Computed values

With r²SCAN, we obtain for Pt2Cu5Ni (space group I4/mmm, #139) (-2% biaxial strain in the (100) plane) a cell parameter along the c axis of 7.219 angstrom, a mass per unit volume of 13.11 g/cm3, an average distance from each atom to its closest neighbor of 2.540 angstrom, a minimum first-shell coordination distance d_min of Cu of 2.540 angstrom, a maximum distance from Cu to its first-shell neighbors of 2.648 angstrom and a (100) out-of-plane strain of 2.182 %.
With r²SCAN, we obtain for ordered PbSi0.25Ge0.75 (space group P3m1, #156) (-2.25% biaxial strain in the (10-10) plane) a cell parameter along the c axis of 14.32 angstrom, a mass per unit volume of 7.339 g/cm3, an average distance from each atom to its closest neighbor of 2.626 angstrom, a minimum first-shell coordination distance d_min of Ge of 2.401 angstrom, a maximum distance from Ge to its first-shell neighbors of 2.724 angstrom and a (10-10) out-of-plane strain of 1.498 %.